DFT results

1. clean W(110) surface, reaction HfCp(NMe2)3 → Hf(C5H5)(NMe2)2* + NMe2* (HfCp(NMe2)3 = (cyclopentadienyl)tris(dimethylamido)hafnium) at a full inhibitor layer of bis(dimethylamino)dimethylsilane (bound by SiMe2(NMe2)2 → SiC4H12N* + C2H6N*; 1.3 per nm²), 1.48 nm² of surface per supercell: r2SCAN+rVV10 (remark: an unconfirmed saddle; the inhibitors move aside, over an unknown barrier) reacting Hf-N distance at the transition state 3.16 Å, reacting N-W distance at the transition state 2.32 Å